| crystal | space group | method | remark | result |
|---|---|---|---|---|
| full-Heusler Fe₂TiGe | Fm3̄m | r2SCAN meta-GGA | without LO-TO splitting | highest Γ-point phonon frequency 306 cm⁻¹ |
| La4Cr4SeS | C2/m | r2SCAN meta-GGA | not the ground state; doubtful | mass per unit volume 6.196 g/cm3; average nearest-neighbor distance 2.727 angstrom; length of lattice vector a 17.64 angstrom; b 3.933 angstrom; lattice constant c 6.813 angstrom; β angle of the conventional unit cell 97.44 ° |